We ran rev-vdW-DF2 on Hf(N(CH3)2)3(NH) adsorbed on Hf/N-terminated HfN(100) and found that its shortest Hf–N bond length between adsorbate and surface is 2.31 Å, its minimum Hf(ads)-Hf(surf) bond distance is 3.19 Å, its shortest N–Hf bond length between adsorbate and surface is 2.09 Å, its longest Hf–N bond in the adsorbed species is 2.33 Å and its longest C–N bond in the adsorbed species is 1.47 Å.